Computed values

Crystal	Symmetry	Case	Theory	Remark	Result
HfSi₂	-	thin film exposing the (0001) face, ~11 Å thick, outermost Hf replaced by Zr	HSEsol	doubtful	average DOS within approximately ±0.2 eV of the Fermi level 0.293 states/eV per atom
AuAg4In	Cmmm	-	r²SCAN	-	average DOS within approximately ±0.2 eV of the Fermi level 0.278 states/eV per atom
Fe₂PdNi(100) slab	I4/mmm	7.2 Å thick film	rMS-RPBEl	-	average DOS within approximately ±0.2 eV of the Fermi level 0.827 states/eV per atom; spin polarization near EF -66.39 %; max. atomic spin moment ms 3.138 μB
Ba₃TcO₆	C2/m	-	GGA-PBEsol	-	average DOS within approximately ±0.2 eV of the Fermi level 0.619 states/eV per atom
AuSn₄Sb(001) slab	C2/c	8.8 Å thick film	HISS	-	average DOS within approximately ±0.2 eV of the Fermi level 0.400 states/eV per atom
Ba₂ScO₄(001) slab	I4/mmm	13.2 Å thick film	HSE06	-	average DOS within approximately ±0.2 eV of the Fermi level 0.771 states/eV per atom
TiNiAl₂	Cmcm	-	r2SCAN+rVV10	-	average DOS within approximately ±0.2 eV of the Fermi level 0.513 states/eV per atom
Mg₃Ir₂RhIn₃	P6̄2m	-	SCAN+rVV10	-	average DOS within approximately ±0.2 eV of the Fermi level 0.375 states/eV per atom
InBi₂Se₄	R3̄m	free-standing 2D crystal, 2-layer	v2-sregTM	-	average DOS within approximately ±0.2 eV of the Fermi level 0.642 states/eV per atom
Nb2Mo3	P4/mmm	-	HSE06	-	average DOS within approximately ±0.2 eV of the Fermi level 0.506 states/eV per atom
Sc₃GaO(101̄0) slab	P6₃/mmc	21.0 Å thick film	HSEsol	-	average DOS within approximately ±0.2 eV of the Fermi level 0.758 states/eV per atom
ordered Ge₀.₅Si₀.₅C(100) slab	Ama2	13.2 Å thick film	rMS-RPBEl	-	average DOS within approximately ±0.2 eV of the Fermi level 0.226 states/eV per atom